When Al replacing Ge (Al_Ge) (site 3 of 3) in ordered Sn0.25Ge0.75 [R-3m, #166] (16.7% Al) is calculated with DFT-HSE06, the density of states within about 0.4 eV of the Fermi level is 0.174 states/eV per atom.
We ran r2SCAN+SOC on Sr replacing W (Sr_W) in delta-WN [P-6m2, #187] (1 in 18) and found that its density of states within about 0.4 eV of the Fermi level is 0.362 states/eV per atom.